C<sub>4</sub>H<sub>3</sub>N<sub>5</sub>O<sub>3</sub> (P2<sub>1</sub>/c)
functional: r2SCAN+rVV10
hole effective mass along the b axis: 1.5 m₀
hole effective mass along a direction 19° from [10−1]: 5.4 m₀
hole effective mass along a direction 13° from [101]: 17 m₀